Computed values

Within r²SCAN with semicore states, a Ga atom (bonded to 5 O at 1.88 to 1.98 Å) in amorphous In-Ga oxide (In:Ga = 1:5) (defect-free, quenched sample 5) (remark: such values missed their lab check; a learned potential made the glass) is found to have a quadrupole interaction constant C_Q of the ⁷¹Ga nucleus of 24.1 MHz. Within r²SCAN, N on S's site at the S core of the 30° Shockley partial in ZnS (space group F-43m) (Burgers vector 1/6⟨112⟩, line along ⟨110⟩, glide plane (111), core structure: glide set, unreconstructed, one defect per 15.2 Å of line) (remark: this method missed its lab check in Si; only the best place tried, as it's hardly bound or is repelled; includes the potential of a charged line, which depends on the cell) is found to have a binding energy to the dislocation (positive = attractive) for a mid-gap Fermi level, charge state +1 at the core and -1 in the bulk of -0.38 eV. Si-terminated Mo5Si3(110) slab with adsorbed cyclo[CH(SiH)CHCHCHCH] was studied in RPBE//rev-vdW-DF2 (remark: the same calculation in rev-vdW-DF2 missed its lab check), where its energy of formation from SiH4(g), CH4(g) and H2(g) equals 6.12 eV. Interstitial Ni diffusion in Ti (space group P6_3/mmc) was studied in RPBE on r²SCAN geometries (remark: not checked against measurements), where its transition-state solution energy of Ni, highest saddle, vs. elemental bulk Ni equals 1.32 eV. Within r²SCAN, the Fe–F complex (Fe(Ga)–F(i)) in wurtzite GaN (space group P6_3mc) (M_tot = 4 μ_B at q = 0, M_tot = 5 μ_B at q = -1) (remark: the same atoms are lower as another defect; such values missed their lab check) is found to have a full width at half maximum of the emission band at 0 K for electron capture at charge 0 of 0.48 eV. Within GGA-PBEsol, interstitial C diffusion in sinoite (Si2N2O) (path: the lowest for long-range travel along one line, charge -2) (remark: a rival form or path lies close; not checked against measurements) is found to have a lowest eigenvalue of the saddle-point elastic dipole tensor relative to the orientation-averaged ground state (positive for lattice expansion) of -11.5 eV, an intermediate principal component of the activation elastic dipole, saddle point minus orientation-averaged ground state (positive if it expands the crystal) of -5.0 eV and a largest eigenvalue of ΔP_ij = P_ij(saddle) − ⟨P_ij(ground state)⟩ averaged over orientations (positive for lattice expansion) of 6.8 eV. the product complex of the gas-phase ligand exchange MoH2Cl2 + AlH3 → MoH3Cl + AlH2Cl (triplet) was studied in PBE0-D3(BJ)//ωB97X-D3(BJ) (remark: not checked against measurements), where its ΔH(298 K) relative to separated reactants equals -187.6 kJ mol⁻¹. Within PBEsol ΔSCF on r²SCAN+rVV10 geometries, a C atom (in C3CoO3; bonded to O and Co, and to Ti of the surface; one of 2 alike) of reacted Co(CO)3(NO) (split into C3CoO3 (on Si and Ti), N (on Si and Ti) and O (on Si and Ti)) on bare C54-phase TiSi2(001) (coverage 0.64 × 10¹⁴ cm⁻²) (remark: not checked against measurements; the thin slab distorts; the surface is metastable, as it has a lower form; other products may be lower) is found to have a C 1s CLS with the bare substrate's work function added, vs. gaseous Co(CO)3(NO) (C site bonded to O and Co) of -3.78 eV.